Simulation summary

[r²SCAN+rVV10 on r²SCAN geometries] Rh_i in amorphous TeO2, +2 charge state, Fermi level at the middle of the gap, averaged over supercells using the most stable site in each (remark: not checked against measurements; a learned potential made the glass): solution energy with respect to elemental bulk Rh = 1.40 eV, incorporation energy relative to an isolated Rh atom = -4.38 eV
[rev-vdW-DF2] bare Ir(111) surface, band of the scissor of SiH2 bonded to three Ir (one mode per cell) at the reacting site before the step SiH3* → SiH2* + H* (earlier: SiH4 dissociates at its bond to H), 1.0 nm² per periodic cell (remark: not checked against measurements; one H had left the Si atom beforehand, which the equation doesn't show): IR band intensity per simulation cell (electric field along the surface normal) = 48 km/mol
[harmonic transition-state theory on RPBE//rev-vdW-DF2] reaction Ru(CH2CHCHCH2)(PhEt)* → Ru(CH2CHCHCH2)* + PhEt* on Ru(0001) precovered with 0.6 PhEt per nm², 1.59 nm² cell, PhEt: ethylbenzene (remark: may be too fast, as any rise to the separated fragments isn't counted): log10 of the reactive sticking coefficient at 300 °C, neglecting site blocking by the layer = -1.8
[harmonic transition-state theory on RPBE//rev-vdW-DF2] elementary step SiH4* → SiH3* + H* on TaSi2(10-12) (Si termination) with CH3 pre-adsorbed at 7.9 per nm², slab cell with a surface area of 1.53 nm² (remark: the surface itself rearranges; the layer rearranges into a higher form than its reference, and a lower one may exist; it may split as it lands; the layer has a lower arrangement that the search missed; the reactant is unbound in this method, so this means little): base-10 logarithm of the forward reaction rate constant in s⁻¹ at 200 °C = 10.8, base-10 logarithm of the forward reaction rate constant in s⁻¹ at 300 °C = 11.3, base-10 logarithm of the forward reaction rate constant in s⁻¹ at 400 °C = 11.6
[HSE06 hybrid DFT] sapphire (Al2O3), (Ge_Al + Ge_Al) complex, charge -1, spin 1/2, about C1 symmetry, nucleus: O with 3 Al at 1.82 to 1.94 Å and 1 Ge at 2.04 Å, 2.04 Å from the atom with the most spin (remark: this charge is never the stable one): net p-electron spin within the atom's projector augmented-wave sphere = 0.122 electrons
[rev-vdW-DF2] SiH3CH3(a) → SiH2CH3(a) + H(a) on Si-terminated CoSi2(111) predosed to a coverage of 9.9 Cl atoms/nm², slab cell with a surface area of 1.12 nm² (remark: this method missed its lab check on clean surfaces' barriers; the layer has a lower arrangement that the search missed; the surface itself rearranges; the layer rearranges into a higher form than its reference, and a lower one may exist; may include a further rebuilding of the surface; it binds differently on the clean surface): ΔETS relative to the clean surface (gas-phase reference for both) = 1.95 eV
[RPBE ΔSCF on r²SCAN+rVV10 geometries] bare Cu(111), surface Cu atom (bonded to 9 Cu, and to O of the adsorbate; 0.1 Å above the adsorbate-free surface's top heavy atom) beside intact adsorbed POCl3, coverage 1.14 per nm² (remark: its lab check passed, but had no case like this; at best metastable, as a reacted form is lower): EB(Cu 2p3/2) (EF = 0, calibrated to one experimental line) = 932.46 eV, EB(Cu 2p3/2) − EB(substrate Cu 2p3/2) = -0.35 eV
[LAK on r²SCAN geometries] 4H-SiC (P63mc) with Bi on 1.56% of the C sites (7.6×10²⁰ cm⁻³), periodic array of neutral dopants, site beside 4 Si (hexagonal), at the undoped r2SCAN lattice, site symmetry 3m, no spin-orbit coupling (remark: not checked against measurements; another form is close in energy, and other methods may prefer it; its carriers are neither clearly free nor bound; the valence band edge is ill-defined): calculated centroid of the Bi p-derived gap state above the VBM = 0.28 eV, calculated lower edge of the Bi p gap level relative to the VBM = 0.00 eV, calculated top of the Bi p impurity level in the band gap, relative to the valence band maximum = 0.60 eV, occupancy f of the Bi-p gap level = 100 %, projected weight on Bi of the Bi p-orbital gap state = 29 %
[r²SCAN+rVV10] a-Ta3N5, one He atom, at one cell's bottleneck, in a ring of 4 Ta and 4 N atoms, centred 1.66 Å from the nearest atom of the undisturbed glass, closest contact He to N 1.94 Å, at the transition state (remark: a learned potential made the glass): QTAIM charge of He = -0.06 e, maximum atomic displacement of the glass = 0.30 Å, strain energy stored in the glass = 0.39 eV
[r2SCAN meta-GGA] HfZrO4 (Pc), (H_i + W_Hf) complex, M_tot = 1 μ_B at q = 0, M_tot = 2 μ_B at q = -1, metastable state at q = -1 (remark: such values missed their lab check): E(q = 0, Req of q = -1) − E(q = 0, Req of q = 0) = 1.49 eV, Huang–Rhys factor on the q = 0 potential energy surface, starting from the q = -1 structure = 40, effective phonon energy ħΩ in charge state 0, along the 0/-1 configuration coordinate = 34 meV, effective phonon energy ħΩ in charge state -1, along the 0/-1 configuration coordinate = 21 meV
[rev-vdW-DF2 on r²SCAN+rVV10 geometries] a-HfSiO4, reaction Si-O + HCl → Si-Cl + H-O of one molecule with one Si-O bond, a single typical 1.62 Å bond between the attacked Si (bound to 4 O) and the leaving O (bound to 2 Si, bond angle 138°) (remark: not checked against measurements; a learned potential made the glass; other bonds change too; the search is unsure in glasses with a metal): insertion energy of the intact molecule from the gas phase to a site beside the bond in the empty glass = 0.96 eV
[HSE06 hybrid DFT] monoclinic HfO2, (Zr_Hf + Lu_Hf) complex, charge 0, spin 1/2, about C1 symmetry, nucleus: Zr with 7 O at 2.01 to 2.27 Å, part of the defect, 3.8 Å from the atom with the most spin (remark: the isotropic part is numerically unsure by about 3 MHz; the isotropic part lacks core polarization): ⁹¹Zr hyperfine interaction tensor eigenvalue closest to zero = 0.18 MHz, ⁹¹Zr principal hyperfine coupling constant of intermediate magnitude = 0.40 MHz, A(⁹¹Zr) principal value (largest in magnitude) = 0.46 MHz
[r²SCAN+rVV10 on rescaled rev-vdW-DF2 geometries] subsurface interstitial P under the Si-terminated NbSi2(10-12) surface, 1.0 P atoms/nm², most stable site up to 2.15 Å deep (remark: the same calculation in rev-vdW-DF2 missed its lab check on pure metals; a host atom moved far off its site; metastable, as a structure with a displaced host atom lies over 1 eV lower): absorption energy of P relative to PH3(g) − 3/2 H2(g) (negative = exothermic) = 2.39 eV, ΔE relative to on-surface P = 3.81 eV
[r²SCAN+rVV10//rev-vdW-DF2] CH3CH(CH3)NCHCH3 adsorbed on Al-terminated Ni2Al3(10-11) (remark: the same calculation in rev-vdW-DF2 missed its lab check): E_ads (negative if bound) = -2.36 eV, formation energy relative to CH4(g), NH3(g) and H2(g) = 2.77 eV
[r²SCAN+rVV10] GaN(0001) with a mixed termination of 75% Ga–NH2 and 25% Ga–NH3, etch step *Ga + *NH2 + HF(g) + HF(g) → *Ga-F + HF(g) + NH3(g) (HF turning NH2 into NH3, with a second HF as the proton's relay), 1.05 nm² slab cell (remark: not checked against measurements; the polar slab has an unscreened field): ΔE (separated reactants → separated products) = -1.29 eV, minimum ΔE_rxn over the sites sampled (separated reactants → separated products) = -1.29 eV, ΔE from separated reactants to adsorbed products, prior to desorption = -0.74 eV
[optB88-vdW//rev-vdW-DF2] decomposition of the MoBr adsorbate to Mo and Br adatoms on molybdenum (111) (remark: this method puts whole depositions too far uphill): reaction energy E_rxn, non-interacting separate adsorbates = 0.03 eV
[r²SCAN ΔSCF] rhombohedral LaAlO3, Bi at the Al position, charge +2, atom: Al with 6 O at 1.86 to 1.91 Å, 3.9 Å from the defect (remark: such values missed their lab check, which had only other elements): ΔEB(Al 2p) relative to the perfect crystal = 0.23 eV, initial-state Al 2p binding-energy shift with respect to the pristine crystal = 0.25 eV, final-state contribution to the Al 2p core-level shift relative to the perfect crystal = -0.02 eV
[HSE06 ΔSCF on r²SCAN+rVV10 geometries] α-quartz SiO2(10-10) with 7.6 vicinal silanols per nm², O atom (bonded to O and Si of the surface) of adsorbed atomic O, coverage 0.76 per nm² (remark: its lab check passed, but had no case like this; at best metastable, as a reacted form is lower; a bond of the surface opens; less sure, as electrons probably drifted into a level that the hole pulls down): EB(O 1s) (adsorbate-free surface E_vac = 0, calibrated to one experimental line) = 539.32 eV, EB(O 1s) − EB(substrate O 1s) = 1.23 eV
[HSE06 hybrid DFT] 4H-SiC, missing C atom neighboring a vanadium dopant on a Si site, at h-C and h-Si lattice sites, total magnetization 1 μB for q = 0 and 0 μB for q = -1 (remark: the spin is unsure; a lower electronic state was found; the carrier changes its orbital on the way; such barriers missed their lab check, and real ones can be far lower): classical barrier for electron capture at charge state 0 (configuration-coordinate diagram) = 0.22 eV, electron capture barrier from Marcus theory (initial charge state 0) = 0.28 eV, Eb (Marcus), hole capture, q = -1 = 0.47 eV
[DFT (PBEsol)] tetragonal CuAl2 (I4/mcm), randomly distributed substitutional Ga on Al sites, concentration 9% on the aluminum sublattice, 6.2 per 100 sites overall: atomic RMSD from ideal lattice sites = 0.02 Å, largest principal strain against the perfect crystal at equal volume, in any cell, uncertain by up to 2 points = 0.8 %
[r²SCAN on HSE06 geometries] diamond cubic Si (Fd-3m), (Te_Si + B_Si) complex, charge 0, spin 1/2, about Cs symmetry, nucleus: Si with 4 Si at 2.36 Å, 5.8 Å from the atom with the most spin, mean of 2 alike (remark: the cell is far too small for this state; sensitive to the k-mesh): net unpaired spin inside the atomic Voronoi polyhedron = 0.006 electrons
[HSE06 hybrid DFT] beta-Ga2O3, (v_O + Li_Ga) complex, charge +2, spin 1, on the Ga site with 4 O at a mean 1.84 Å and the O site with 3 Ga at a mean 1.91 Å, about Cs symmetry, nucleus: Ga with 6 O at 1.92 to 2.06 Å, 2.02 Å from the atom with the most spin, mean of 2 alike (remark: the isotropic part lacks core polarization): ⁶⁹Ga A-tensor eigenvalue of least magnitude = -26.0 MHz, ⁶⁹Ga A-tensor eigenvalue of intermediate magnitude = -26.3 MHz, ⁶⁹Ga principal hyperfine coupling constant (largest in magnitude) = -26.9 MHz
[r2SCAN meta-GGA] tetragonal Al3Ti (I4/mmm), freestanding 1.29-nm-diameter nanowire oriented along the [100] direction, D022, Al24Ti8 per repeat unit, i.e. 32 atoms (remark: magnetic here, unlike the bulk, perhaps spuriously): mean bond-length relaxation (d_relaxed − d_ideal)/d_ideal from the ideal cut = -1.1 %, maximum wire width measured from nucleus to nucleus = 11.9 Å
[r2SCAN meta-GGA] amorphous indium gallium zinc oxide with an atomic ratio of In:Ga:Zn = 10:1:1, O atom (bonded to 4 In; 3.88 Å from the defect) at an O vacancy (charge +2; the missing O was bonded to 2 In and 1 Ga; nearest metals Ga at 2.1 Å, In at 2.4 Å, In at 2.4 Å, Zn at 2.9 Å and In at 3.5 Å) (remark: such values missed their lab check; a learned potential made the glass; the sign means little, as η is near 1): electric quadrupole coupling constant C_Q of the O-17 nucleus = 2.61 MHz, EFG asymmetry parameter η = 0.97
[HSE06 (relaxed in HSE06) + transition-state theory with r²SCAN prefactors] an interstitial H2 molecule in amorphous InGaZnO4 (cooled at 3 K/ps), mean over sites beside voids (remark: a learned potential made the glass; not checked against measurements): lg of the lowest-barrier H2 hop rate in s⁻¹ at 100 °C and charge 0 = 0.2
[DD-r²SCAN] BN (F-43m), Mg on B's site next to Si on B's site, in its lowest form at each charge (remark: not checked against measurements): P_min (q = 0), lowest principal value of the elastic dipole tensor Pij (P > 0 for expansion) = 38.4 eV, middle principal value of the elastic dipole tensor Pij at q = 0 (positive = expands the crystal) = 42.7 eV, largest principal value of the elastic dipole tensor in charge state 0 (positive for lattice expansion) = 45.3 eV
[LAK on r²SCAN geometries] amorphous indium gallium oxide with an atomic In:Ga ratio of 1:5, O atom (bonded to 3 Ga at 1.85 to 1.87 Å) (the higher in coupling of 2 such), defect-free quenched configuration #3 (remark: such values missed their lab check; a learned potential made the glass): electric quadrupole coupling constant C_Q of the O-17 nucleus = 6.63 MHz
[HSE06 ΔSCF on r²SCAN+rVV10 geometries] hydroxylated monoclinic ZrO2 (-111) facet with 4.5 μ-OH groups per nm², surface Zr atom (bonded to 6 O, and to O of the adsorbate; 1.3 Å below the adsorbate-free surface's top heavy atom) beside intact adsorbed SiMe3(OEt), θ = 0.75 nm⁻² (remark: its lab check passed, but had no case like this; a bond of the surface opens; less sure for a transition metal in a compound): EB(Zr 3d5/2) − EB(substrate Zr 3d5/2) = 0.46 eV
[rev-vdW-DF2] cleavage of CH3C(CH)NC(CH2)NC(CH2)CH3* into CH3C(CH)NC(CH2)NC(CH2)CH2* and H* on Al/Cu-terminated η2-CuAl(001) (setting with b shortest and a longest): r(C···H) of the scissile bond in the transition structure = 1.95 Å, imaginary frequency of the transition state (magnitude, rigid slab) = 244 cm⁻¹, transition-state net Bader charge of the adsorbate = -2.66 e, ΔE_ZPE‡ for the forward reaction = -0.17 eV
[optB88-vdW//rev-vdW-DF2] cyclo[C(CH2CH3)CH2CH2CH2CH2]* -> cyclo[C(CH2CH3)CH2CH2CH2CH]* + H* on Al-terminated NiAl(100) (remark: the same calculation in rev-vdW-DF2 missed its lab check): activation energy from the adsorbed reactant = 0.98 eV
[RPBE] individual C atom on an uncovered ZrN(100) substrate (remark: not checked against measurements; the program warned about an electronic state): energy change on adsorbing an isolated atom on the surface (negative if bound) = -5.781 eV
[r²SCAN+rVV10 on r²SCAN geometries] Rh_i in amorphous As2Se3, in charge state 0, mean value across supercells (remark: not checked against measurements; a learned potential made the glass; a lower path may be missing; the guest binds to a flaw of the glass in some cells): activation barrier for moving 10 Å from the ground-state site = 1.90 eV